HISS run on near-interface C_O in a-SiO2/a-InGaZnO4 (model 2), in the amorphous InGaZnO4, 6.6 Å away from interface 1 (remark: one site in one model; shallow levels aren't counted; includes a wider rearrangement of the stack) finished: q(EF = E_VBM), a-InGaZnO4 = 6 e